Computed values

HISS+SOC gives Cd2ZnS2Se (space group R3) a theoretical largest E_g near the Fermi energy of 2.289 eV and a theoretical E_gap (HOMO-LUMO) of 2.289 eV.

HSE06 gives a neutral Ga vacancy in Mg2GaBiO6 (space group R3) (40-atom cell) a theoretical largest E_g near the Fermi energy of 1.979 eV, a theoretical E_gap (HOMO-LUMO) of 1.979 eV, a net spin magnetisation per cell of 3 μB and a largest local magnetic moment (spin contribution) of 0.677 μB.